Calculated properties

According to hybrid DFT (HSE06), Hg1 S1 Se1 Zn1 in Cc (-2.4% uniaxial deformation along [010]) has a length of lattice vector a of 8.230 Å, a b-axis length of 8.032 Å, a c-axis lattice parameter of 7.110 Å, a ρ of 6.490 g/cm3, a mean distance to the closest neighbouring atom of 2.428 Å and a distance from mercury to the closest atom in its first coordination shell of 2.556 Å.